Computed values

When gaseous Al(tBu)Cl2 (name: (tert-butyl)dichloroaluminium) is calculated with ωB97X-D3(BJ), the distance between the central Al atom and a coordinating C atom is 1.944 Å, the distance between the central Al atom and a coordinating Cl atom is 2.089 Å, the narrowest C–Al–Cl angle is 120 °, the largest C–Al–Cl bond angle is 123 ° and the ∠Cl–Al–Cl is 117 °.